With r2SCAN, we obtain for La4AgAu3Si4 (space group Imm2) a mean Ag–neighbor distance (3 nearest neighbors) of 2.550 angstrom.